DFT results

| compound | case | theory | remark | segregation energy from a substitutional site in bulk TiSi2 (negative if bound) (most stable site) [eV] |
|---|---|---|---|---|
| As substituting for Si at the coincidence interface of C54 TiSi2(001) with Ru(0001) | 0.79 nm²/solute atom, surface cells 1:3, twist θ = 29.9°, ε(Ru) = 2% and 1.4%, a < b < c | DFT (PBEsol) | not checked against measurements; an idealized interface, with no sites tried inside the Ru | -0.05 |